Simulation summary

CsBr (caesium bromide) (space group No. 160) by PET-OMAD-S (machine-learned potential) → bulk modulus 13 GPa; vs experiment: CsBr (CsCl type, Pm-3m): bulk modulus 15.5 GPa
Zn$_5$MgSSe$_5$ (space group No. 6) by DFT (PBEsol) → bulk modulus 64 GPa